Simulation summary

Calculations on the etch step (*Si)3SiF + CF2(g) → (*Si)2SiF-CF2-*Si (CF2 inserting into the Si-Si back bond) on Si(111), with one F on each top Si atom (1.15 nm² cell) with r2SCAN+rVV10 yield a zero-point correction to the activation barrier from the adsorbed state of 0.02 eV, a zero-point energy correction to the transition-state energy, relative to the separated reactants of 0.07 eV, a ΔZPE_ads (before reaction) of 0.05 eV and a zero-point correction to ΔE_r, infinitely separated reactants to product of 0.10 eV.
Calculations on the gas-phase dissociative ionization e⁻ + Sn(NEtMe)2 → Sn(NEtMe)⁺ + NEtMe + 2 e⁻ with B2GP-PLYP-D3(BJ)//ωB97X-D3(BJ) (remark: not checked against measurements) yield a thermodynamic energy threshold E_thr at 0 K of 8.65 eV.
Calculations on interstitial Ag (Ag(i)) diffusion in CoSi2 (space group Fm-3m) with r²SCAN yield a Bader atomic charge of silver in the transition-state configuration of -0.52 e, an Ag magnetic moment at the saddle point of 0.0 μ_B, a V_rel (saddle point) of 19.9 Å³, a nearest silver-silicon distance at the transition state of 2.40 Å and a nearest silver-cobalt distance at the transition state of 2.73 Å.
With TASK on r2SCAN geometries, we obtain for InGaZnO4 (R3m) with Sc on 6.25% of the In sites (7.7×10²⁰ cm⁻³) (crystal with Ga and Zn in separate layers, periodic array of neutral dopants, at the undoped r2SCAN lattice, no spin-orbit coupling) (remark: not checked against measurements) a calculated host bandgap before doping of 2.672 eV and a calculated occupied–unoccupied gap of the doped cell on the sampled k-grid of 2.742 eV.
Calculations on interstitial Pd (Pd(i)) diffusion in monoclinic Ga2O3 (path: the lowest for long-range travel along one line, charge 0) with GGA-PBEsol (remark: not checked against measurements) yield a migration barrier of 0.51 eV, a migration volume (positive if pressure raises the barrier) of -1.1 Å³, a strain derivative of the migration barrier for biaxial strain in the (001) plane (tensile positive) of 17 meV/% and a strain derivative of the migration barrier for uniaxial stress along [100] (tensile strain positive) of -5 meV/%.
With PBE0-D3(BJ), we obtain for the gas-phase reaction GaH2(NH2) → GaH + NH3 an imaginary frequency of the transition state (absolute value) of 1459 cm-1, an interatomic distance between gallium and hydrogen in the transition state, for the bond that breaks of 1.641 Å, an interatomic distance between gallium and nitrogen in the transition state, for the bond that breaks of 2.005 Å and a forming N-H bond length in the transition state of 1.503 Å.
Calculations on interstitial C in monoclinic HfO2 (space group P21/c) (charge -1, spin 1/2, about C1 symmetry, nucleus: C with 1 O at 1.43 Å and 3 Hf at 2.17 to 2.51 Å, part of the defect and with the most spin) with PBEsol on HSE06 geometries (remark: this charge is never the stable one) yield a ¹³C Fermi contact term a of 36.6 MHz, a ¹³C anisotropic hyperfine parameter b (A∥ = a + 2b) of 49.8 MHz and a spin density integrated over the atom's Voronoi cell of 0.535 electrons.
With rev-vdW-DF2//r2SCAN+rVV10, we obtain for isopropoxodimethylaluminium adsorbed on a full inhibitor layer of aniline (bound by aniline → C6H6N* + ½ H2; 2.0 per nm²), less one molecule per cell, on clean (110) surface of tungsten (1.48 nm² surface unit cell) (remark: not checked against measurements) an adsorption energy of the intact molecule, negative when bound of -2.30 eV.
Calculations on MoOCl4 adsorbed on 4H-SiC(0001), with one H on each top Si atom (0.98 nm² cell) with r2SCAN+rVV10 (remark: an electron probably moves on adsorption; on the hexagonally stacked one of this polytype's two terraces) yield a change in the cell's dipole moment on adsorption (positive if its positive end points outward) of -0.08 e Å, a ΔE_ZPE of adsorption of 0.01 eV and an adsorption entropy ΔS_ads at 250 °C and 1 bar, harmonic approximation of -163 J/(mol K).
Calculations on the gas-phase reaction GaMe2(NEtMe) → GaMe2 + NEtMe with PBE0-D3(BJ) (remark: not checked against measurements) yield a bond dissociation energy at 298 K (as an enthalpy) of 317.3 kJ/mol and an entropy change of the reaction at 298 K and 1 bar of 188 J/(mol K).
Calculations on CH3NHCH2 adsorbed on the Co (0001) facet with rev-vdW-DF2 (remark: this method missed its lab check) yield a formation energy taking CH4(g), NH3(g) and H2(g) as reference states of 1.29 eV.
Calculations on the etch step (*O)2(*S)SiF + HF(g) + HF(g) → (*O)2SiF2 + *SH + HF(g) (HF breaking the Si-S back bond, with a second HF as the proton's relay; S in place of one of the site's O neighbours) on (101) surface of α-cristobalite SiO2 with a single-silanol density of 4.9 nm⁻² (1.63 nm² supercell) with transition-state theory on RPBE//r2SCAN+rVV10 (remark: r2SCAN+rVV10 missed its lab check on barriers) yield a log₁₀ of the surface reaction rate constant k (s⁻¹) from the adsorbed state at 25 °C of -13.3, a log₁₀ of the surface reaction rate constant k (s⁻¹) from the adsorbed state at 250 °C of -2.7 and a log₁₀ of the surface reaction rate constant k (s⁻¹) from the adsorbed state at 600 °C of 2.9.
With optB88-vdW//rev-vdW-DF2, we obtain for breakdown of CH2OH already adsorbed on platinum (111) into CH2* and OH* (remark: the same calculation in rev-vdW-DF2 missed its lab check) a forward barrier E_a,fwd, referenced to the adsorbed reactant of 1.39 eV.
With ωB97M-V//ωB97X-D3(BJ), we obtain for the dissociative attachment process e + TiClBr2 → Cl⁻ + TiBr2 in the gas phase (remark: not checked against measurements) a thermodynamic energy threshold E_thr at 0 K of 0.72 eV.
Calculations on the reaction SiH2N(C(CH3)(NCH3))(CH3)* → SiHN(C(CH3)(NCH3))(CH3)* + H* on Si-terminated IrSi(011) (axes b < a < c) with r2SCAN+rVV10//rev-vdW-DF2 (remark: the same calculation in rev-vdW-DF2 missed its lab check; the saddle has no imaginary mode on a rigid slab; the barrier may be too low, as DFT didn't follow the whole path) yield a forward barrier E_a,fwd, referenced to the adsorbed reactant of 0.42 eV.
Calculations on an O atom (bonded to 2 In and 1 Ga; 2.99 Å from the defect) at an O vacancy (charge +2; the missing O was bonded to 2 In and 2 Zn; nearest metals In at 2.2 Å, In at 2.3 Å, Zn at 2.4 Å, Zn at 2.8 Å and Zn at 3.0 Å) in amorphous indium gallium zinc oxide with an atomic ratio of In:Ga:Zn = 3:1:1 with r²SCAN (remark: not checked against measurements; a learned potential made the glass; without the cell's charged background, about 0.2 eV higher per unit of positive charge; with the core hole its sign may differ) yield an O 1s binding energy shift in the initial-state approximation, relative to the O mean in the pristine film of 0.30 eV and an initial-state O 1s core-level binding energy shift relative to the same atom in the defect-free structure of 0.33 eV.